When an As atom (bonded to 2 Ga at 2.48 Å and 2 In at 2.62 to 2.63 Å; 7.9 Å into the In0.5Ga0.5As from the interface) in a stack of Al2O3 on cation-terminated In0.5Ga0.5As(001) is calculated with HSE06 ΔSCF (remark: atoms' shifts narrowly missed their lab check; one small model of the interface; the alloy is an ordered stand-in), the As 3d binding energy shift relative to the average inside the In0.5Ga0.5As layer is 0.01 eV.